First-principles data

AlAsSe3 (space group C2/m) | r²SCAN and r²SCAN+rVV10 | electronic permittivity: 6.41 | ionic permittivity: 2.32 | refractive index: 2.53 | birefringence: 0.554 | reflectance below the gap: 0.188 | electronic polarisability: 20.3 Å³ per formula unit
calcite-type vanadium(III) borate | PBEsol+U | electronic permittivity: 5.06 | ionic permittivity: 4.91 | refractive index: 2.25 | birefringence: 0.084 | reflectance below the gap: 0.148 | electronic polarisability: 6.13 Å³ per formula unit
monoclinic Na2CdGe2S6 (space group Cc) | DFT (r2SCAN) | electronic permittivity: 4.38 | ionic permittivity: 3.87 | refractive index: 2.09 | birefringence: 0.120 | reflectance below the gap: 0.125 | electronic polarisability: 33.9 Å³ per formula unit
tetragonal BeCdSn2As4 (beryllium cadmium tin arsenide) (space group I-4) | r²SCAN and r²SCAN+rVV10 | electronic permittivity: 13.0 | ionic permittivity: 2.26 | refractive index: 3.60 | birefringence: 0.031 | reflectance below the gap: 0.319 | electronic polarisability: 37.9 Å³ per formula unit
tetragonal SnGeMoO6 (space group P42nm) | hybrid DFT (HSE06) | electronic permittivity: 4.77 | refractive index: 2.18 | birefringence: 0.138 | reflectance below the gap: 0.138 | electronic polarisability: 13.1 Å³ per formula unit
tetragonal actinium oxychloride (AcOCl) (space group P4/nmm) | DFT (r2SCAN) | electronic permittivity: 3.77 | ionic permittivity: 9.49 | refractive index: 1.94 | birefringence: 0.036 | reflectance below the gap: 0.103 | electronic polarisability: 7.42 Å³ per formula unit
monoclinic CaAu2F12 (calcium gold fluoride) (space group C2) | hybrid DFT (HSE06) | electronic permittivity: 2.52 | refractive index: 1.59 | birefringence: 0.006 | reflectance below the gap: 0.051 | electronic polarisability: 16.8 Å³ per formula unit
triclinic cupric phosphate (Cu3(PO4)2) (space group P-1) | hybrid DFT (HSE06) | electronic permittivity: 3.31 | refractive index: 1.82 | birefringence: 0.161 | reflectance below the gap: 0.084 | electronic polarisability: 14.8 Å³ per formula unit
CuCr4VSe8 (space group F-43m) | hybrid DFT (HSE06) | electronic permittivity: 12.4 | refractive index: 3.52 | birefringence: 0.000 | reflectance below the gap: 0.311 | electronic polarisability: 54.9 Å³ per formula unit
monoclinic Y2NiTiO6 (yttrium nickel titanium oxide) (space group P21/c) | r²SCAN+U and HSE06 | electronic permittivity: 4.62 | ionic permittivity: 17.9 | refractive index: 2.15 | birefringence: 0.047 | reflectance below the gap: 0.133 | electronic polarisability: 14.7 Å³ per formula unit
NaNi(SO4)F·2H2O (space group P21/m) | hybrid DFT (HSE06) | electronic permittivity: 2.38 | refractive index: 1.54 | birefringence: 0.042 | reflectance below the gap: 0.046 | electronic polarisability: 10.0 Å³ per formula unit
hexagonal CsTbS2 (cesium terbium sulfide) (space group P63/mmc) | r²SCAN and r²SCAN+rVV10 | electronic permittivity: 4.69 | ionic permittivity: 6.81 | refractive index: 2.17 | birefringence: 0.131 | reflectance below the gap: 0.136 | electronic polarisability: 15.1 Å³ per formula unit